Calculated properties

DFT-r2SCAN gives Zn substituting for Ni at the Σ3 (111)[1-10] symmetric tilt grain boundary in CsCl-type NiAl (one solute atom per 0.57 nm²) (remark: not checked against measurements) a min E_seg vs. substitutional solute in bulk NiAl (E_seg < 0: segregation favored) of -0.52 eV.